Pb6S5Se (space group P-6m2) by PW91 → electron effective mass m* 0.27 m_0